At the DFT-PBEsol level, Pb6 S1 Se4 Te1 (Cm) shows a ΔH_mix relative to Pb₆STe₅ (C2/m) and Pb₆SSe₅ (C2/m) of 3.668 meV atom⁻¹.